Calculated properties

1. rocksalt indium phosphide, Al_In, on 1 of 16 sublattice sites: optB88-vdW (remark: doubtful: it includes the strain energy of another functional's geometry) substitutional energy -0.65 eV
2. tetragonal Ba4AgZn intermetallic in P4/mmm, Mg_Zn, on 1 of 4 sublattice sites: vdW-DF2 (remark: doubtful: it includes the strain energy of another functional's geometry) substitutional energy 0.68 eV
3. Ge7C in Pmm2, Mn substituting for Ge (site 1 of 5), 1 in 56: PET-OMat-S (machine-learned potential) substitutional energy 1.31 eV
4. eulytine (bismuth orthosilicate), Ir_Si, on 1 of 6 sublattice sites: DFT (PBEsol) substitutional energy 9.19 eV
5. orthorhombic strontium lanthanum titanium oxide (SrLaTi2O6) in Pmn2_1, H_O (site 3 of 4), on 1 of 24 sublattice sites: MACE-MPA-0 (machine-learned potential) substitutional energy 5.18 eV
6. tetragonal copper zirconium antimonide (CuZr2Sb3) in P-4m2, Ge_Sb (8-fold site), on 1 of 12 sublattice sites: DFT (LDA) substitutional energy 0.71 eV
7. orthorhombic cadmium mercury zinc selenide (Cd3Hg3Zn2Se8) in Cmm2, P_Se (next to 2 Cd, 1 Hg and 1 Zn), on 1 of 16 sublattice sites: DFT (r2SCAN) substitutional energy 1.91 eV
8. In2PSb in P1, Bi substituting for Sb (site 2 of 2), 1 in 9: DFT (r2SCAN) substitutional energy 0.41 eV
9. Ga8P3As5 in Cm, Se substituting for P (site 3 of 3), 1 in 6: hybrid DFT (HSE06) (remark: doubtful: it includes the strain energy of another functional's geometry) substitutional energy 0.87 eV
10. Ga3AlN4 in Pmm2, O substituting for N (next to 1 Al and 3 Ga), 1 in 16: DFT (PBEsol) substitutional energy -0.68 eV
11. tetragonal ZrCo2BSi in I4mm, Pd_Co, on 1 of 10 sublattice sites: DFT (r2SCAN) substitutional energy 0.42 eV
12. cubic TaNi3 intermetallic in Pm-3n, Fe_Ni, on 1 of 24 sublattice sites: DFT (r2SCAN) substitutional energy 0.44 eV
13. monoclinic P2WO8 in C2/m, As_P (site 2 of 2), on 1 of 8 sublattice sites: hybrid DFT (HSE06) (remark: doubtful: it includes the strain energy of another functional's geometry) substitutional energy 4.10 eV
14. orthorhombic antimony trisulfide, C_S (2-fold site), on 1 of 24 sublattice sites: rVV10 (remark: doubtful) substitutional energy 4.97 eV
15. hexagonal Cu6ZnGa intermetallic in P-6m2, Li_Ga, on 1 of 6 sublattice sites: hybrid DFT (HSE06) substitutional energy 0.39 eV
16. tetragonal hafnium titanium nitride (HfTi4N4) in I4/m, Bi_Ti, on 1 of 16 sublattice sites: hybrid DFT (HSE06) substitutional energy 8.50 eV
17. monoclinic calcium yttrium zirconium arsenide (CaY2ZrAs4) in P2/m, La_Ca, on 1 of 4 sublattice sites: MACE-MPA-0 (machine-learned potential) substitutional energy -0.84 eV
18. monoclinic Be2Ge2PAs3 in C2, Pb_Ge, on 1 of 8 sublattice sites: DFT (r2SCAN) substitutional energy 0.97 eV
19. tetragonal V2MoFe intermetallic in P4/mmm, Co_Fe, on 1 of 8 sublattice sites: DFT (r2SCAN) (remark: doubtful: the cells may be in different spin or electronic states, so their differences needn't come from the stated change) substitutional energy -2.11 eV
20. In3S4 in P-1, P substituting for S (5-fold site), 1 in 20: r²SCAN+SOC (remark: doubtful: it includes the strain energy of another functional's geometry) substitutional energy 0.71 eV
21. tetragonal In4P2AsSb in I-42m, Si_As, on 1 of 4 sublattice sites: PET-OMat-S (machine-learned potential) substitutional energy 1.31 eV
22. layered lithium niobite, Br_O, on 1 of 16 sublattice sites: DFT (LDA) (remark: doubtful: it includes the strain energy of another functional's geometry) substitutional energy 6.68 eV
23. tetragonal CaZnIn5 intermetallic in P4/mmm, Hg_Zn, on 1 of 4 sublattice sites: r²SCAN+D3(BJ) substitutional energy 0.17 eV
24. rock-salt TaC in Fm-3m, Zr substituting for Ta, 1 in 27: TM substitutional energy -0.73 eV